Computed values

With transition-state theory on rev-vdW-DF2//r2SCAN+rVV10 (no better than guessing on published processes), we obtain for the initial uptake of dimethylbis(methylcyclopentadienyl)hafnium after the inhibitor aniline (100 Pa; a full layer wherever it stays) on uncovered W(110) vs. NH2/NH-terminated amorphous Si3N4 (4.3 and 4.3 per nm² respectively) (p_precursor = 10 Pa) (remark: this method missed its lab check on sticking probabilities; first steps on ideal surfaces, not a film's selectivity; one patch of a glass that a learned potential made; the slab has a lower form; this approach missed its lab check on selectivity; uptake on W(110) is rough) a log10 of the uptake selectivity for W(110) over Si3N4 (ratio of rates) at 150 °C of 6.7, a log10 of the uptake selectivity for W(110) over Si3N4 (ratio of rates) at 250 °C of 5.4 and a log10 of the uptake selectivity for W(110) over Si3N4 (ratio of rates) at 350 °C of 4.5.